{"compound": "PtCuAl", "space_group": "F-43m", "system": "(110) surface, 6.1 Å film", "method": "vdW-DF-cx", "work function [eV]": 4.68}
{"compound": "Cs2NbCl4I2 (100) surface", "space_group": "I4/mmm", "system": "film thickness 3.9 Å", "method": "r2SCAN", "work function [eV]": 4.17}
{"compound": "YbRu2Ge2 (100) surface", "space_group": "I4/mmm", "system": "film thickness 4.2 Å", "method": "r²SCAN+SOC", "work function [eV]": 4.39}
{"compound": "SnC (11-20) surface", "space_group": "R-3m", "system": "film thickness 3.5 Å", "method": "r2SCAN", "work function [eV]": 3.66}
{"compound": "LaAu2In2 (100) surface", "space_group": "I4/mmm", "system": "film thickness 4.4 Å", "method": "PBEsol", "work function [eV]": 4.28}
{"compound": "Pd3Ni7 (100) surface", "space_group": "C2/m", "system": "film thickness 12.7 Å", "method": "HSE06", "work function [eV]": 4.17}
{"compound": "AgZn2Ga", "space_group": "P4/mmm", "system": "(110) surface, 4.8 Å film", "method": "HISS", "remark": "doubtful", "work function [eV]": 4.47}
{"compound": "Zr4GaSnC2 (11-20) surface", "space_group": "P-6m2", "system": "film thickness 8.3 Å", "method": "r2SCAN", "work function [eV]": 3.19}